{"compound": "an O vacancy with added 2 H near the interface of amorphous HfO2 on amorphous SiO2", "system": "5.5 Å into the amorphous HfO2 from interface 1", "method": "HSE06", "remark": "one site in one model; this method missed its lab check", "isotropic Hf-177 hyperfine coupling constant of the atom with the largest spin density, charge state +1 [MHz]": 59.6}